[PBEsol] platinum mercury fluoride PtHgF6 (R-3): elastic constant C33 = 54.00 GPa, elastic constant C44 = 21.04 GPa, Poisson's ratio (Hill average) = 0.345, longitudinal speed of sound in a polycrystal = 2.504 km/s
[SevenNet-l3i5 (machine-learned potential)] Cu-Pt-Ni compound Cu3Pt2Ni (P3m1): lowest optical phonon at the zone centre (negative if imaginary) = 40.17 cm⁻¹